Computed values

With HSE, we obtain for orthorhombic AsSbSiZn (I2₁2₁2₁) a computed electronic band gap of 1.05 eV.
With AM05, we obtain for Ni3ZnO7 (R-3) a computed electronic band gap of 0.73 eV.
With HSE, we obtain for rhombohedral CdIn₄P₄Se (R3m) a computed electronic band gap of 1.24 eV.
Calculations on orthorhombic Mn₃Sn₂ (Pnma) (+1.8% shear strain between [100] and [010]) with GGA-PBEsol yield a computed electronic band gap of 0.00 eV.
Calculations on trigonal Mo₂S₃Se₃Sn (P3m1) with HSE06+D3(BJ) yield a computed electronic band gap of 0.00 eV.
Calculations on Pt5Cu (Cmmm) with WC yield a computed electronic band gap of 0.00 eV.
With HSE06+D3(BJ), we obtain for hexagonal HI₂Lu (P6₃/mmc) a computed electronic band gap of 3.66 eV.
With PBEsol+D3(BJ), we obtain for monoclinic HI₃ (P2₁/m) (at 1.5 GPa) a computed electronic band gap of 0.36 eV.
As measured, AsCu3Se4 (I-42m) has a band gap of 0.88 eV (298 K). Calculations on cubic AsCu₃Se₄ (P4̄3m) with HSE yield a computed electronic band gap of 0.00 eV.
With PBEsol+DMFT, we obtain for monoclinic C₆Ti₅V (C2/m) (+0.75% biaxial strain in the (100) plane) a computed electronic band gap of 0.00 eV.
Experiment gives YNbO4 (C2/c) a band gap of 4.1 eV. With DD-r2SCANH, we obtain for tetragonal yttrium niobate (I4₁/amd) a computed electronic band gap of 6.74 eV.
Calculations on monoclinic Cl₄H₂Si₂ (P2₁/c) (at 6 GPa) with HSE yield a computed electronic band gap of 5.34 eV.
With optB88-vdW, we obtain for rhombohedral AlLaS₃ (R3̄c) (+1.5% uniaxial strain along [1-100]) (remark: doubtful: the cells may differ in a second way, such as a distortion that only some of them made, so their differences needn't come from the stated change) a computed electronic band gap of 1.38 eV.
Calculations on trigonal Al₆Cu₂MoNb₃ (P3m1) (+4.5% shear strain between [11-20] and [0001]) with DFT-LDA yield a computed electronic band gap of 0.00 eV.
With PBEsol+DMFT, we obtain for MoAs (P63/mmc) a computed electronic band gap of 0.00 eV.
With v2-sregTM, we obtain for WHf3O8 (Immm) a computed electronic band gap of 0.00 eV.